monoclinic Cs₂Ru(NO)Cl₅·2H₂O in P2₁/c | r²SCAN | E(VB) − E(VB−1) 0.00 eV
tetragonal Cs₅PTe in P4/mmm | r²SCAN+rVV10 | E(VB) − E(VB−1) 0.40 eV
orthorhombic FrVTeO₆ in Imma | r²SCAN | E(VB) − E(VB−1) 0.00 eV
K2SrCd2S4 in C2/m | r²SCAN+rVV10 | E(VB) − E(VB−1) 0.14 eV
monoclinic FrAlPo₂ in C2/c | r²SCAN+rVV10 | E(VB) − E(VB−1) 0.16 eV
KGaH4 in P42/nmc | r²SCAN | E(VB) − E(VB−1) 0.00 eV
Sr6Te5 in C2/m | r²SCAN+rVV10 | E(VB) − E(VB−1) 2.24 eV
triclinic CsNa₂Li₄B₇O₁₄ in P1̄ | r²SCAN | E(VB) − E(VB−1) 0.00 eV
TlCdO(PO4) in C2/c | r²SCAN | E(VB) − E(VB−1) 0.36 eV
tetragonal Sr₄SiAs₄ in P4₂/nmc | r²SCAN+rVV10 | E(VB) − E(VB−1) 0.00 eV
cubic LiIrPbH₆ in F4̄3m | r²SCAN | E(VB) − E(VB−1) 1.48 eV
monoclinic Cs₂SmYS₄ in P2/m | r²SCAN+rVV10 | E(VB) − E(VB−1) 0.00 eV
HP-Bi₂O₃ in P31c | r²SCAN | E(VB) − E(VB−1) 0.00 eV
monoclinic Cs₆AlSb₃ in P2₁/m | r²SCAN+rVV10 | E(VB) − E(VB−1) 0.09 eV
RbLaHgS3 in Cmcm | r²SCAN+rVV10 | E(VB) − E(VB−1) 0.00 eV
monoclinic C₁₂H₁₅Cl₂O₄P in P2₁ | r²SCAN+rVV10 | E(VB) − E(VB−1) 0.00 eV